Simulation summary

(011) orthorhombic Mn₃Ni₂RhP₃ surface [Amm2], Mn termination above P and Ni
functional: r2SCAN meta-GGA
E_vac − E_F: 4.30 eV